the reaction Mo((CH3)3CN)2(N(CH3)2)2* → Mo((CH3)3CN)2(CH3NCH2)(N(CH3)2)* + H* on Mo(321) precovered with 5.4 Al per nm², 1.67 nm² cell by RPBE//rev-vdW-DF2 (remark: the reactant is unbound in this method, so this means little) => energy barrier for the surface reaction from the adsorbed initial state 0.50 eV
*SiH₃N(CH₃)₂ decomposition to *N(CH₃)₂ + *SiH₃ over the Si-terminated (10-12) facet of NbSi₂ already covered by 16.9 Nb adatoms per nm², slab cell with a surface area of 1.53 nm² by optB88-vdW//rev-vdW-DF2 (remark: the same calculation in rev-vdW-DF2 missed its lab check on clean surfaces' barriers; the surface itself rearranges; the layer rearranges into a lower form than its reference; an adsorbed state may be short-lived; it may split as it lands; counts from the reactant's rearranged layer; the layer is metastable; only an estimate, as no saddle converged) => energy barrier for the surface reaction from the adsorbed initial state 0.19 eV